Simulation summary

Compound	Symmetry	System	Method	Volume per atom [Å³ per atom]
RuSi2	Fm-3m	-	GGA-PBE	15.5
Ge3Se2SnTe2	Cm	SL with (m, n) = (4, 4)	GGA-PBEsol	25.1
Mo2TaTi2V	Imm2	SL with (m, n) = (1, 1)	GGA-PBEsol	16.0
Sr2TiSnO6	P4/mmm	-	SevenNet-l3i5 (machine-learned potential)	13.1
Ge3PbSi2	Imm2	-	PET-MAD-S 1.6 (machine-learned potential)	24.3
Ge2MoSi2W	C2/m	SL with (m, n) = (2, 2)	DFT-LDA	13.9
CdHgSTe	R3m	-	Stillinger-Weber (force field)	29.0
Co3MoNi3W	P-6m2	SL with (m, n) = (1, 1)	RPBE	12.0